Simulation summary

Q: What does PET-OMat-S (machine-learned potential) give for the (101) surface plane of tetragonal Nb2Si (No. 140) (thickness t = 3.9 Å)?
A: The surface formation energy is 2.23 J/m^2.

Q: What does GGA-PBEsol give for the (0001) surface plane of rhombohedral NbAu4 (No. 166) (thickness t = 11.9 Å)?
A: The surface formation energy is 0.81 J/m^2.

Task: estimate the HSE result for the (110) surface plane of orthorhombic Sr2PdNiAs4 (No. 38) (thickness t = 7.8 Å) (remark: doubtful: it includes the strain energy of another functional's geometry).
Answer: surface formation energy 0.70 J/m^2

Q: What does r2SCAN+SOC give for the (110) surface plane of tetragonal La2PdGa (No. 123) (thickness t = 10.3 Å)?
A: The surface formation energy is 0.81 J/m^2.